Calculated properties

Within HSE06, La<sub>2</sub>Se<sub>5</sub>Th in Pnma, orthorhombic is found to have a calculated energy gap of 1.82 eV.

Within r2SCAN+rVV10, for the best-conducting or the mean polarisation, ThFe2Si2 in I4/mmm (remark: above a zero of ε1 at 0.15 eV that is too damped to count) is found to have a lowest plasmon resonance energy (max-conductivity or avg. polarization) of 16.94 eV.

SrCa2V2O8 in R-3 was studied in r2SCAN+U, where its net magnetic moment μ equals 0.00 μB/atom.

Within HSE06, N<sub>2</sub>OS<sub>3</sub> in Cc, monoclinic is found to have a calculated energy gap of 2.99 eV.

IrWO6 in P21/c was studied in r2SCAN, for the best-conducting or the mean polarisation, where its photon energy at which the interband ε<sub>2</sub> reaches 1 for the best-conducting or the mean polarization equals 0.33 eV.

The (31-1) surface of BeSnAsP in Cc was studied in r2SCAN+rVV10, where its E<sub>surf</sub> equals 1.08 J/m2.

Within r2SCAN, F<sub>6</sub>Te in Pnma, orthorhombic is found to have a high-frequency dielectric constant ε<sub>∞</sub> (r2SCAN) of 2.03.

Au4In3Sn in Pmm2 was studied in r2SCAN+rVV10, where its density equals 12.48 g/cc, its formation energy ΔE<sub>cp</sub> relative to the most competing phases equals 10 meV/atom, its cohesive energy per atom equals 3.56 eV atom⁻¹ and its density of states at the Fermi energy equals 0.29 per eV per atom.

Within HSE06, on the structure from r2SCAN, of the electrons alone, at long wavelengths, C<sub>3</sub>Sc<sub>4</sub> in I-43d, cubic is found to have a HSE06 birefringence of 0.000 and a n<sub>HSE06</sub> of 3.689.

Cu<sub>2</sub>Sc<sub>3</sub>Zr in Fd-3m, cubic was studied in Meep, on r2SCAN+rVV10, where its extinction ratio of the wire grid at 248 nm equals 24.2 dB and its WGP transmission T (λ = 248 nm) equals 45 %.

Within r2SCAN, As<sub>4</sub>Mn<sub>3</sub>Re in Pm, monoclinic is found to have an atomic volume of 16.8 Å³ per atom.

Within r2SCAN, the (131) surface of MnSi<sub>2</sub>Sm in Cmcm, orthorhombic is found to have an E<sub>surf</sub> of 1.26 J/m2.

filled skutterudite Co<sub>4</sub>KSb<sub>12</sub> was studied in r2SCAN, where its RMS Fermi velocity v<sub>F</sub>,rms equals 3.26 10⁵ m/s, its a-axis plasma energy ħω_p equals 1.62 eV, its ω<sub>p</sub>,b equals 1.62 eV and its ω<sub>p</sub>,c equals 1.62 eV.

Within r2SCAN+rVV10, the (021) surface of Ca<sub>3</sub>Ni<sub>2</sub>Sn<sub>7</sub> in Cmmm, orthorhombic (non-spin-polarized) is found to have a work function Φ of 3.33 eV.

Within r2SCAN+U, NiO<sub>2</sub>Zn in R-3m, rhombohedral is found to have a maximum local moment m<sub>max</sub> of 1.69 μB, a saturation magnetization of 0.00 T and an energy gain of the FM state over the most stable alternative spin configuration of -6 meV per magnetic atom.

MgNi<sub>2</sub>Tb<sub>2</sub> in P4/mbm, tetragonal was studied in r2SCAN+rVV10, where its atomic volume equals 19.8 Å³ per atom.